Calculated properties

DFT (r2SCAN) predicts that dilute-limit Mg incorporation in Zr<sub>6</sub>N<sub>5</sub> (C2/m, no. 12) has an E<sub>sol</sub>(Mg) of 1.17 eV, an enthalpy of solution of Mg at saturation of 1.17 eV and a misfit volume of Mg of -2.7 Å³.
r2SCAN+rVV10 gives a (11-1)-oriented surface of HgXe<sub>7</sub>I<sub>8</sub>F<sub>56</sub> (C2/m, no. 12) a specific surface energy of 0.19 J/m2.
r2SCAN+rVV10 predicts that Au<sub>5</sub>Sn<sub>7</sub> (C2/m, no. 12) has a net spin moment of 0.00 μB/atom.
DFT (r2SCAN) gives Y<sub>2</sub>Ru<sub>2</sub>Ga (Immm, no. 71) a cell volume per atom of 20.0 Å3/atom.